Formula	Case	Functional	Remark	Largest free energy barrier at 25 °C measured from the reactants or any preceding minimum [kJ mol⁻¹]	log10 of the Eyring rate constant per bond (s⁻¹) in pure water at 25 °C
wet-etch reaction in which liquid water breaks the Ge-Ge bond of germanium modeled as a GeF₃-GeH₃ cluster	3 further explicit waters, in pure water, associative path	ωB97M-V/C-PCM//B3LYP-D4	this method missed its lab check; ωB97M-V's barriers for Ge and SiGe are far above those from measured etch rates	195.4	-21.4
the aqueous cleavage of the Si-F bond of Si(OH)2F-F by water	3 further explicit waters, in pure water, associative path	LC-ωPBE-D3(BJ)/SMD//B3LYP-D4	this method missed its lab check	43.9	5.1